With PBEsol, we obtain for SnC (space group P42/mnm, No. 136) (+1% uniaxial strain along [001], other dimensions held) a lowest zone-center optical phonon frequency (negative if imaginary) of 47.20 1/cm.